Calculated properties

At the DFT (PBE) level, Cs2Al2SO3 (space group R-3m) shows a formation energy per atom of -2.21 eV per atom.